According to rev-vdW-DF2, MoCl6 in P-31m, trigonal (at 1 GPa) has a volume of 23.0 Å3/atom.
According to PET-OMat-S (machine-learned potential), In3Ag2Co2Sb3 in P3m1, trigonal (-3.6% uniaxial strain along [1-100]) has a volume of 21.8 Å3/atom.
According to DFT (r2SCAN), Mg5Y3 in I4/mmm, tetragonal has an average DOS within approximately ±0.2 eV of the Fermi level of 0.690 states/eV per atom.
According to DFT-PBEsol, pyrochlore Pb2Ta2O7 in Fd-3m has a volume of 13.9 Å3/atom.
At the r2SCAN+SOC level, ordered ZrIrSi0.75Ge0.25 in Pm, monoclinic (-3% uniaxial strain along [100]) shows an average DOS within approximately ±0.4 eV of the Fermi level of 0.516 states/eV per atom.
At the DFT (r2SCAN) level, La2W2C3 in C2/m, monoclinic shows an E_f of -0.30 eV/atom.
At the PET-OMat-S (machine-learned potential) level, Y2CoNi4Si3 in P-4m2, tetragonal shows a volume of 14.8 Å3/atom.
At the DFT (r2SCAN) level, Ta2V4FeIr in Pm, monoclinic shows a length of lattice vector a of 4.848 angstrom, a b of 4.806 angstrom, a lattice constant c of 4.873 angstrom, a D_calc of 11.90 g/cm³, an average nearest-neighbor distance ⟨dNN⟩ of 2.461 angstrom and a conventional unit cell angle β of 90.12 deg.
At the rSCAN level, Cu4CoSn2S7 in C2 (remark: not the ground state) shows a net spin moment of 0.21 μB per atom.
At the PET-OMAD-S+D3(BJ) (machine-learned potential) level, ScZnGaO4 in R3m, rhombohedral (+2.4% biaxial strain in the (0001) plane) shows an E(ε) − E(0) of 11.13 meV/atom and a mean in-plane stress σ∥ (positive = tensile) of 6.386 GPa.
At the SevenNet-l3i5 (machine-learned potential) level, MgMn2Pt9 in P4/mmm, tetragonal shows an E_f of -0.43 eV/atom.
At the hybrid DFT (HSE06) level, HfTaS3Te in P3m1, trigonal shows a calculated energy band gap of 0.00 eV.